DFT results

| formula | system | functional | remark | result |
|---|---|---|---|---|
| a free-standing (001) film of 8 cation layers cut from polar orthorhombic (Pca21) HfO2 | polar axis c, bare, faces named by its polarization as cut | r2SCAN+rVV10 | not checked against measurements; the film left that phase as it relaxed, and what it became depends on the search | mean cation–anion bond length in cation layer 1 (numbered from the positively polarized face) 2.053 Å; mean cation–anion bond length in cation layer 2 (numbered from the positively polarized face) 2.114 Å; mean cation–anion bond length in cation layer 3 (numbered from the positively polarized face) 2.121 Å; mean cation–anion bond length in cation layer 4 (numbered from the positively polarized face) 2.122 Å; mean cation–anion bond length in cation layer 5 (numbered from the positively polarized face) 2.122 Å; mean cation–anion bond length in cation layer 6 (numbered from the positively polarized face) 2.121 Å |
| freestanding ZrO2 membrane with (101) faces and 5 cation layers, derived from the tetragonal P42/nmc polymorph | Miller indices refer to a 3.6 × 3.6 × 5.2 Å cell, 2 O per 45 Å² cell on each surface replaced by 2 F each | r2SCAN+rVV10 | not checked against measurements | mean nearest-neighbor cation–anion distance in cation layer 1 from the surface (two-face average) 2.084 Å; mean nearest-neighbor cation–anion distance in cation layer 2 from the surface (two-face average) 2.143 Å; mean nearest-neighbor cation–anion distance in cation layer 3 from the surface (two-face average) 2.148 Å |
| Pca2_1 Hf0.5Zr0.5O2 (101) slab in vacuum (6 cation layers) | c-axis polarization, plane-by-plane Hf/Zr alternation, 1×2 surface supercell, 1 extra O²⁻ on the positive surface and as many missing from the negative surface per 74 Å² | r2SCAN+rVV10 | not checked against measurements | mean cation–anion bond length in cation layer 1 (numbered from the positively polarized face) 2.046 Å; mean cation–anion bond length in cation layer 2 (numbered from the positively polarized face) 2.125 Å; mean cation–anion bond length in cation layer 3 (numbered from the positively polarized face) 2.141 Å; mean cation–anion bond length in cation layer 4 (numbered from the positively polarized face) 2.139 Å; mean cation–anion bond length in cation layer 5 (numbered from the positively polarized face) 2.123 Å; mean cation–anion bond length in cation layer 6 (numbered from the positively polarized face) 2.066 Å |